Computed values

When a Cl atom (bonded to Cl, and to Ga of the surface) of intact adsorbed Cl2 on clean GaN(10-10) (surface coverage 1.01 nm⁻²) is calculated with r2SCAN+rVV10 (remark: at best metastable, as a reacted form is lower), the internuclear distance of the chlorine-chlorine bond is 2.21 Å, the Cl–Ga bond length to the surface is 2.34 Å and the height relative to the topmost heavy atom of the surface before adsorption is 2.0 Å.